Simulation summary

crystal, space group, system, theory, remark, result
formation of Rh(PF3)4 and HCl from RhH(PF3)4 and a free Cl atom via gas-phase abstraction, -, -, transition-state theory with Eckart tunneling on ωB97M-V//ωB97X-D3(BJ), "not checked against measurements; in ωB97M-V at 300 °C it's limited by collisions, so only an upper bound; overstated, as the saddle lies below the reactants", "log10 of the reaction probability per collision (100 °C, high-pressure limit) 0.0; log10 of the reaction probability per collision (200 °C, high-pressure limit) 0.0; log10 of the reaction probability per collision (300 °C, high-pressure limit) 0.0; log10 of the reaction probability per collision (400 °C, high-pressure limit) 0.0"
"rearranged form of amorphous HfO2 with F, then modified (added HF: 6.7 per nm²)", -, "recoil ejection of HfF5 from the surface, kick along the outward normal to the group HfF5 as a whole with ligands that it shared with its neighbours, which has 2 Hf-F and 3 F-Hf bonds to the surface and whose Hf lies 1.62 Å below the highest atom, 1.19 nm² cell at 0 K, one trajectory after a recoil of 12.83 eV", r2SCAN molecular dynamics, "may be off, as the trajectory didn't conserve energy well; a learned potential made the glass", magnetic moment within the HfF5's atomic spheres (at 148.3 fs) 0.00 μB; magnetic moment within the HfF5's atomic spheres (at 172.3 fs) 0.00 μB; magnetic moment within the HfF5's atomic spheres (at 197.8 fs) 0.00 μB; magnetic moment within the HfF5's atomic spheres (at 223.3 fs) 0.00 μB; magnetic moment within the HfF5's atomic spheres (at 248.8 fs) 0.00 μB; magnetic moment within the HfF5's atomic spheres (at 274.3 fs) 0.00 μB
bare (111)-oriented platinum surface, -, "ordered monolayer of the amine C10H6F17N (R-NH2 → RNH2*, R = 1H,1H,2H,2H-perfluorodecyl), packing density 3 molecules/nm², 1 per supercell", rev-vdW-DF2, this kind of calculation missed its lab check; such changes were mostly too negative, change in work function on coating -1.34 eV
wurtzite GaN, P63mc, "As on N's site next to F on N's site, charge +1, spin 1/2, about C1 symmetry", r2SCAN on HSE06 geometries, this charge is never the stable one, net spin on all the As atoms 0.03 electrons; net spin on all the F atoms 0.10 electrons; net spin on all the Ga atoms 0.53 electrons; net spin on all the N atoms 0.35 electrons
α-Al2O3, R-3c, "aluminum-site yttrium paired with a hydrogen interstitial, charge 0, spin 1/2, about C1 symmetry, nucleus: O with 4 Al at 1.85 to 1.98 Å and 1 H at 2.06 Å, 2.06 Å from the atom with the most spin", HSE06, this charge is never the stable one, principal ¹⁷O hyperfine value (smallest in size) -29.2 MHz; principal ¹⁷O hyperfine value (middle in size) -29.3 MHz; principal ¹⁷O hyperfine value (largest in size) -56.3 MHz; core-polarization part of the isotropic ¹⁷O hyperfine coupling 6.60 MHz
amorphous In-Ga-Zn oxide (In:Ga:Zn = 1:1:2), -, "O atom (bonded to 3 Zn; 3.35 Å from the defect) at interstitial H (charge -1; as H on metal; nearest metals Zn at 1.7 Å, Zn at 1.8 Å, Zn at 2.8 Å, Zn at 3.0 Å and In at 3.0 Å)", r2SCAN, "not checked against measurements; a learned potential made the glass; usually not the lowest form at this charge; without the cell's charged background, about 0.2 eV higher per unit of positive charge; with the core hole its sign may differ", initial-state O 1s binding-energy shift (relative to its element's mean in the defect-free film) -0.71 eV; initial-state O 1s binding-energy shift (relative to the same atom without the defect) 0.01 eV
"indium zinc oxide (amorphous, 2 In per 1 Zn)", -, "O atom (bonded to 2 In and 1 Zn at 1.93 to 2.12 Å) (the higher in coupling of 2 such), quenched structure 8, no defects", r2SCAN with semicore states, such values missed their lab check; a learned potential made the glass, quadrupole coupling C_Q of ¹⁷O 4.82 MHz
melt-quenched amorphous InGaZnO4 (quench rate 3 K/ps), -, "O atom (bonded to 1 In, 1 Ga and 2 Zn; 3.99 Å from the defect) at an O vacancy with one H 2.2 Å away (charge -1; as H on metal; the missing O was bonded to 1 In, 1 Ga and 2 Zn; the metals nearest to the vacant site are Ga at 1.7 Å, Zn at 1.8 Å, Zn at 2.3 Å, In at 2.4 Å and Zn at 2.9 Å)", LAK on r2SCAN geometries, "such values missed their lab check; a learned potential made the glass; metals trap two of the electrons, and in HSE06 such forms are almost never as stable as charge +1", quadrupole coupling C_Q of ¹⁷O 1.59 MHz
perovskite compound PbTiO3, -, "(111)-oriented film, -2% biaxial strain, Cm, apc ≤ bpc ≤ cpc", LDA, not checked against measurements; functionals give different space groups; one mode may be slightly unstable, lattice constant a 3.884 Å; lattice constant b 3.884 Å; lattice constant c 3.895 Å; volume per formula unit 58.72 Å³; mean bond angle at the anions that join octahedra 169.3 degrees; largest deviation of a cell angle from 90° 1.3 degrees
reaction Ir(C2H4)2(acac)* → Ir(C2H4)(acac)* + C2H4* on Ir(111) precovered with 5.0 C2H5 per nm², -, "1.61 nm² cell, acac: acetylacetonate", rev-vdW-DF2, DFT didn't follow the whole path, Ir-C distance in the transition state (breaking bond) 2.82 Å; magnitude of the transition state's imaginary frequency (rigid slab) 42 cm-1; net Bader charge on the adsorbate in the transition state -0.14 e; zero-point correction to the forward barrier -0.13 eV
the reaction Ru(acac)2(CO)2* + O* → Ru(acac)(CO)2* + CH3C(O)2CHC(CH3)O* on Ru(10-11), -, acac: acetylacetonate, harmonic transition-state theory on rev-vdW-DF2, "this method missed its lab check on barriers; the saddle is only one stage's, and another may be higher; the barrier may be far too high, as the path may not begin at the reactant's lowest pose; DFT didn't follow the whole path", "log10 of the forward rate constant in s⁻¹ (200 °C, per site at unit coverages) -8.1; log10 of the forward rate constant in s⁻¹ (300 °C, per site at unit coverages) -4.5; log10 of the forward rate constant in s⁻¹ (400 °C, per site at unit coverages) -2.0; log10 of the backward rate constant in s⁻¹ (300 °C, per site at unit coverages) -6.2"
MoS2 multilayer of 5 layers stacked AbA CaC AcA BaB AbA, -, "stacking written from the bottom layer up, anion sites capitalized", rev-vdW-DF2, not checked against measurements; this method probably binds layers somewhat too strongly, interlayer binding energy (per interface) 22.71 meV/Å²
Be1 Te1, F-43m, "under (111)[11-2] shear, all other stress components relaxed", r2SCAN, -, true shear stress (at 21% shear strain) 5.13 GPa; true shear stress (at 24.5% shear strain) 5.58 GPa; true shear stress (at 28% shear strain) 5.96 GPa; true shear stress (at 31.5% shear strain) 6.28 GPa; true shear stress (at 35% shear strain) 6.57 GPa; true shear stress (at 38.5% shear strain) 6.82 GPa
bare anatase TiO2(101), -, "ordered monolayer of C6H6O (R-OH → RO* + H*, R = phenyl, H* on a surface anion), 3.45 molecules per nm², 2 per cell", rev-vdW-DF2, -, mean number of bonds to the surface 1 per molecule; mean bond length from the molecule's O to the surface's Ti 1.87 Å
Pt at the Cu(111)/α-quartz SiO2(0001) coincidence interface with O-terminated SiO2, -, "solute at its lowest-energy site, one per 0.66 nm², with SiO2 strained 2.8% and 2.8% to fit a 4:1 surface-cell match at 0° rotation", r2SCAN, "an idealized interface, with no sites tried inside the SiO2", shortest Pt-Cu distance from the solute 2.52 Å; Bader charge of the Pt solute -0.71 e; Voronoi volume of the Pt solute 12.1 Å³
gas-phase ion-pair formation e⁻ + MoCpH(CO) → MoH(CO)⁺ + Cp⁻ + e⁻, -, -, CCSD(T)//ωB97X-D3(BJ), not checked against measurements; some of this molecule's thresholds have a large triples correction, thermochemical threshold energy at 0 K 9.49 eV
reaction ScCp3* → ScCp2* + (Cp)* on Al/Sc-terminated Al3Sc(111) precovered with 3.4 C2H5 per nm², -, lateral cell area: 2.03 nm², harmonic transition-state theory on optB88-vdW//rev-vdW-DF2, "the same calculation in rev-vdW-DF2 missed its lab check on clean surfaces' barriers; the layer rearranges into a higher form than its reference, and a lower one may exist; only an estimate, as no saddle converged; may be too fast, as any rise to the separated fragments isn't counted", log10 of the forward rate constant in s⁻¹ (200 °C) 11.3; log10 of the forward rate constant in s⁻¹ (300 °C) 11.4; log10 of the forward rate constant in s⁻¹ (400 °C) 11.4
"gallium zinc oxide (amorphous, 1 Ga per 1 Zn)", -, "Zn atom (bonded to 4 O; 3.64 Å from the defect) at interstitial H (charge +1; as a hydroxyl; nearest metals Ga at 2.4 Å, Ga at 2.4 Å, Zn at 2.5 Å, Zn at 2.6 Å and Zn at 2.9 Å)", r2SCAN, "not checked against measurements; a learned potential made the glass; without the cell's charged background, about 0.2 eV higher per unit of positive charge; with the core hole its sign may differ", initial-state Zn 1s binding-energy shift (relative to its element's mean in the defect-free film) 0.54 eV; initial-state Zn 1s binding-energy shift (relative to the same atom without the defect) 0.50 eV
CaF2, Fm-3m, "La on Ca's site, net spin 1 μB at charge 0 and 0 μB at charge -1, in a metastable form at charge 0", DD-r2SCAN, -, mass-weighted displacement ΔQ between the charge states (0/-1) 2.19 amu^½ Å; largest displacement of an atom between the charge states (0/-1) 0.21 Å
"silanol-terminated SiO2 (α-cristobalite, (101) face) with 4.9 single ≡Si–OH sites per nm²", -, "Hf atom (in C7H17HfN2O2; bonded to 2 N and 2 O, and to 2 O of the surface) of the adsorbed product of the step O-Hf(NEtMe)3* + HCOOH → O-Hf(NEtMe)2(O2CH)* + HNEtMe (earlier: Hf(NEtMe)4 binds at O-H and loses NEtMe as HNEtMe), coverage = 0.61/nm2", r2SCAN+rVV10, the product may have lower forms, height above the adsorbate-free surface's top heavy atom 1.3 Å
HfZrO4, Pc, "Mg on Hf's site next to Sr on Hf's site, polar orthorhombic phase, Hf and Zr in alternate (001) planes, charge -1, spin 1/2, about C1 symmetry, nucleus: Sr with 7 O at 2.32 to 2.49 Å, part of the defect, 3.2 Å from the atom with the most spin", HSE06, this charge is never the stable one, net spin on the atom (in its Voronoi cell) 0.010 electrons; net s spin on the atom (in its PAW sphere) 0.005 electrons; net p spin on the atom (in its PAW sphere) 0.006 electrons; net d spin on the atom (in its PAW sphere) 0.004 electrons; net f spin on the atom (in its PAW sphere) 0.001 electrons
GeO2/Ge(001), -, Ge atom (bonded to 3 Ge at 2.46 to 2.52 Å; 0.0 Å from the defect's centre; 0.6 Å into the Ge from the interface) at a Ge dangling bond (backed by three Ge) (charge -1; 0.6 Å into the Ge from the interface) in a stack, HSE06 ΔSCF, atoms' shifts narrowly missed their lab check; one small model of the interface, core-level Ge 2p binding-energy shift (relative to the mean line inside the Ge without the defect) -1.12 eV
the reaction SiCl2OC(CH3)(CHC(CH3)(O))* → SiClOC(CH3)(CHC(CH3)(O))* + Cl* on Sc/Si-terminated ScSi(010) (axes c < a < b), -, -, r2SCAN+rVV10//rev-vdW-DF2, not checked against measurements, reaction energy (each species adsorbed separately) -1.25 eV
interstitial oxygen in amorphous gallium zinc oxide (Ga:Zn = 5:1), -, "site hosting a peroxide anion at net defect charge 0, cation–O distances 1.98 Å (Ga) and 2.02 Å (Zn) for one atom, 1.89 Å (Ga) and 2.06 Å (Zn) for the other", DD-PBE0, "a learned potential made the glass; not checked against measurements, and a related check on crystals missed; a single hole may be bound too weakly; one site in one model", transition level below conduction band (-1/-2) 2.56 eV; transition level above valence band (-1/-2) 2.15 eV
wurtzite ZnO, P63mc, "Ag on Zn's site next to a vacancy of O, net spin 1 μB at charge 0 and 0 μB at charge -1", DD-r2SCAN, one charge is never the lowest (negative U), transition level above valence band (0/-1) 2.11 eV; transition level below conduction band (0/-1) 1.24 eV
added Ge atom in a-Ni55W45, -, "geometry-optimized from the largest cavities, site average", RPBE on r2SCAN geometries, the same calculation in r2SCAN missed its lab check; a learned potential made the glass; other atoms move most in some hops; some hops end in hardly any well; single hops understate the barrier to diffusion, barrier of the easiest single hop 1.57 eV
"amorphous mixed oxide of indium, gallium and zinc in the atomic proportions 1:4:1", -, "O atom (bonded to 1 In and 2 Ga at 1.87 to 2.10 Å), quenched structure 8, no defects", r2SCAN with semicore states, such values missed their lab check; a learned potential made the glass, quadrupole coupling C_Q of ¹⁷O 3.29 MHz
"HNMe2 adsorbed on diamond(111), with one H on each top C atom", -, "adsorbed as the whole molecule, 1.14 per square nanometre", r2SCAN+rVV10, -, shortest nonbonded distance from adsorbate N to surface H 2.69 Å
β-Si3N4(0001) with 6.0 NH2/nm² and 6.0 NH/nm², -, "band of the wag of NH2 bonded to Hf and Si (mixed with the twist of NH2 bonded to Hf and Si; the highest in wavenumber of 4 such; one mode per cell) at the reacting site after the step N-H* + HfI4 → N-HfI3* + HI, A_cell = 1.5 nm²", r2SCAN+rVV10, such values missed their lab check in r2SCAN+rVV10; the product may have lower forms, harmonic wavenumber 1078 cm-1
dissociation step *SiBr(CH3)2 → *SiBrCH3 + *CH3 on the (110) facet of W, -, -, optB88-vdW//rev-vdW-DF2, not checked against measurements, reaction energy (each species adsorbed separately) 0.23 eV
pristine Si(100) in the p(2×2) buckled-dimer reconstruction after an uptake of 10.2 H atoms nm⁻², -, "recoil ejection of H from the surface, outermost H atom with 1 H-Si bond to the surface, recoil along the outward surface normal, 1.18 nm² cell, 0 K", RPBE on r2SCAN geometries, the same calculation in r2SCAN missed its lab check on differences between elements' cohesive energies, frozen-atom removal energy (to take neutral H far away with every atom frozen) 3.34 eV
amorphous Ga2O3, -, "O atom (bonded to 3 Ga; 2.86 Å from the defect) at an O vacancy (charge 0; the missing O was bonded to 3 Ga; nearest metals Ga at 1.6 Å, Ga at 1.7 Å, Ga at 1.8 Å, Ga at 3.2 Å and Ga at 3.4 Å)", r2SCAN, not checked against measurements; a learned potential made the glass; with the core hole its sign may differ, initial-state O 1s binding-energy shift (relative to its element's mean in the defect-free film) -0.49 eV; initial-state O 1s binding-energy shift (relative to the same atom without the defect) 0.05 eV